Simulation summary

With BEEF-vdW on rescaled rev-vdW-DF2 geometries, we obtain for Ru in place of one N atom 2.1 Å below the TiN(100) surface (structural relaxation displaces ruthenium from the site) (remark: the same calculation in rev-vdW-DF2 missed its lab check on pure metals) a substitution energy (Ru taken from solid Ru, N returned to gaseous NH3 minus 3/2 H2) of 6.41 eV and a segregation energy ΔE_seg referenced to a like site 4.3 Å beneath the surface (negative values favour this site) of -0.74 eV.

Calculations on an O atom (neighbours Ga at 1.87 Å (which has 4 O), In at 2.11 Å (5 O), In at 2.22 Å (5 O)) in amorphous phase of In-Ga-Zn-O with 10:1:1 cation stoichiometry (undefected host, quenched structure no. 1, broadening width 1 eV, energies corrected to reproduce the experimental peak in ZnO) with r2SCAN with a full core hole (remark: such values missed their lab check; a learned potential made the glass) yield an O K-edge absorption threshold (taken at a cross-section of 0.25 Mb) of 531.61 eV, an E_centroid (O K-edge XAS, 528–548 eV) of 538.14 eV, a X-ray absorption peak energy Ep (O K edge, 1st of 2 peaks) of 532.9 eV and an O K-edge XAS peak position (peak 2 of 2) of 540.1 eV.

With HSE06, we obtain for interstitial O near the a-Al2O3/a-InGaZnO4 interface (on the a-InGaZnO4 side, 2.3 Å from interface 1, bonds: 2 O at charge +2, 2 Ga and 1 Zn at charge -2) (remark: one site in one model; a metastable level; includes a wider rearrangement of the stack; this method missed its lab check) an E(+2/+1) − EV, with EV of amorphous InGaZnO4 of 1.05 eV, an E_CBM(a-InGaZnO4) − ε(+2/+1) of 1.57 eV, an E(+2/+1) − EV, with EV of amorphous Al2O3 of 0.64 eV and an E_CBM(a-Al2O3) − ε(+2/+1) of 4.80 eV.

Calculations on the aqueous conversion of [Ni(C3H2O4)(H2O)4] (octahedral, triplet, ligand bound by 2 carboxyl O) to [Ni(C3H2O4)(H2O)5] (octahedral, triplet, ligand bound by 1 carboxyl O) (balanced by liquid water; ligand, in any protonation state: malonate) with LC-ωPBE-D3(BJ)/SMD//B3LYP-D4 with no outer waters (remark: not checked against measurements) yield a change in standard Gibbs free energy at 25 °C of 28.5 kJ/mol.

With PBE0-D3(BJ)/SMD//B3LYP-D4 with 12 explicit outer waters, we obtain for the aqueous equilibrium [Fe(H2O)6]³⁺ + C3H3N2⁻ ⇌ [Fe(C3H4N2)(OH)(H2O)4]²⁺ + H2O (ligand, in any protonation state: imidazole) (remark: the same calculation in ωB97M-V/SMD missed its lab check; the method's mean absolute error on like measurements is 2.2 log units; a structure keeps a stray imaginary mode) a common logarithm of the equilibrium binding constant at 25 °C of 16.9.

Calculations on an O atom (in CHO2; bonded to C, and to Zr of the surface; one of 2 alike) of reacted HCOOH (split into CHO2 (on Zr) and H (on O)) on hydroxylated (-111) face of monoclinic-phase ZrO2 bearing 4.5 bridging OH groups per square nanometer (surface coverage 0.75 nm⁻²) with PBEsol ΔSCF on r2SCAN+rVV10 geometries (remark: its lab check passed, but had no case like this; other products may be lower) yield a BE(O 1s) relative to E_vac of the surface prior to adsorption (single-line experimental calibration) of 537.17 eV and an O 1s chemical shift referenced to the substrate's own O 1s line of 2.34 eV.

With RPBE, we obtain for the fcc Rh(111) / about 15 Å of melt-quenched TaN / fcc Rh(111) junction (the lowest in energy of 3 small samples, listed from the bottom up, close-packed rows parallel, the two leads aligned) (remark: the same calculation in r2SCAN missed its lab check; a learned potential made the glass) a rigid-separation work at the weakest cleavage plane of 2.77 J/m^2, a relaxed W_sep, weakest rigid-cut plane of 2.59 J/m^2, a rigid work of adhesion of the bottom Rh/TaN interface of 5.00 J/m^2 and a rigid W_sep between the TaN and the upper Rh of 5.30 J/m^2.

With rev-vdW-DF2, we obtain for the elementary step CH3C(CH)C(CH)CH3* + O* → CH3C(C)C(CH)CH3* + OH* on Ru(10-11) (remark: this method missed its lab check) a transition-state energy relative to the separately adsorbed reactants of 1.26 eV.

Calculations on the gas-phase ion-pair formation e⁻ + TaCl3(NH2) → TaCl3⁺ + NH2⁻ + e⁻ with PBE0-D3(BJ)//ωB97X-D3(BJ) (remark: not checked against measurements) yield a thermodynamic energy threshold E_thr at 0 K of 11.06 eV.

With r2SCAN+rVV10//rev-vdW-DF2, we obtain for the step in which adsorbed Ta(CH3)3Cl2 and adsorbed AlI2 react to give adsorbed Ta(CH3)3Cl and adsorbed AlClI2 on Al-terminated Al3Ta(110) (remark: the same calculation in rev-vdW-DF2 missed its lab check; an adsorbed state has a lower form, perhaps behind a barrier; only an estimate, as no saddle converged) a transition-state energy relative to the separately adsorbed reactants of 0.33 eV.

With PBE0-D3(BJ), we obtain for the gas-phase reaction Zr(N(CH3)2)3Cp → ZrH(N(CH3)2)2Cp + CH3NCH2 (remark: not checked against measurements) a ΔH_rxn at 298 K of 188.0 kJ/mol and a reaction entropy ΔS at T = 298 K and p = 1 bar of 169 J/(mol K).

With transition-state theory on r2SCAN+rVV10, we obtain for HfI4 adsorbed on a full inhibitor layer of (dimethylamino)trimethylsilane (bound by SiMe3(NMe2) + H* → SiC3H9* + C2H7N; 2.5 per nm²), less one molecule per cell, on amorphous HfO2 with 6.7 OH per nm² (1.19 nm² cell) (remark: not checked against measurements; it binds more strongly between the inhibitors; one patch of a glass that a learned potential made; with estimated vibrations) an Ea(molecular desorption, 250 °C) in the Arrhenius rate law of 1.32 eV, a log10 of the pre-exponential factor for molecular desorption in s⁻¹ at 250 °C of 19.2, a log10 of the first-order rate constant for molecular desorption in s⁻¹ at 150 °C of 3.5, a log10 of the first-order rate constant for molecular desorption in s⁻¹ at 250 °C of 6.5 and a log10 of the first-order rate constant for molecular desorption in s⁻¹ at 350 °C of 8.6.